Simulation summary

Compound	Space group	System	Method	ħω_min of the three F normal modes (frozen host) [meV]	F LVM energy (middle of 3 modes, fixed host) [meV]	Vibrational quantum hν of F in a rigid host (stiffest of three modes) [meV]
Ta2C	P-3m1	interstitial F, most stable site, F next to 4 Ta	DFT (r2SCAN)	62	62	77